formula  space group  theory  result
KTi3Bi5  #191  r2SCAN  mass per unit volume 7.53 g/cm^3; formation energy with respect to competing phases -24 meV/atom; cohesive energy (E_coh) 3.25 eV atom⁻¹; D(EF) 0.57 per eV per atom
α-TiNBr  -  r2SCAN+D4  mass per unit volume 4.25 g/cm^3
Pb2ZrTiO6  R3  r2SCAN+rVV10  mass per unit volume 8.11 g/cm^3; formation energy with respect to competing phases 24 meV/atom; cohesive energy (E_coh) 6.09 eV atom⁻¹
Ir2Pt  #164  r2SCAN  mass per unit volume 22.03 g/cm^3; formation energy with respect to competing phases 20 meV/atom; cohesive energy (E_coh) 6.62 eV atom⁻¹; D(EF) 1.13 per eV per atom
LiBe2GaS4  #121  r2SCAN  mass per unit volume 2.76 g/cm^3; formation energy with respect to competing phases 46 meV/atom; cohesive energy (E_coh) 4.14 eV atom⁻¹
CaRhSi  #62  r2SCAN  mass per unit volume 5.28 g/cm^3; formation energy with respect to competing phases 57 meV/atom; cohesive energy (E_coh) 4.91 eV atom⁻¹; D(EF) 0.43 per eV per atom
TaVOs  #107  r2SCAN  mass per unit volume 15.58 g/cm^3; cohesive energy (E_coh) 7.27 eV atom⁻¹; D(EF) 0.62 per eV per atom
CaAl2Sb2O7  #155  r2SCAN  mass per unit volume 4.10 g/cm^3; formation energy with respect to competing phases 53 meV/atom; cohesive energy (E_coh) 5.36 eV atom⁻¹
K2SiP2  #72  r2SCAN+rVV10  mass per unit volume 2.10 g/cm^3; formation energy with respect to competing phases -104 meV/atom; cohesive energy (E_coh) 3.36 eV atom⁻¹
NbMo2  #139  PBEsol  mass per unit volume 9.85 g/cm^3; D(EF) 0.51 per eV per atom
Pt3Pb2Se2  #63  r2SCAN+rVV10  mass per unit volume 12.19 g/cm^3; formation energy with respect to competing phases -3 meV/atom; cohesive energy (E_coh) 4.68 eV atom⁻¹; D(EF) 0.20 per eV per atom
Cs3AuI2  #139  r2SCAN+rVV10  mass per unit volume 4.41 g/cm^3; formation energy with respect to competing phases 76 meV/atom; cohesive energy (E_coh) 2.74 eV atom⁻¹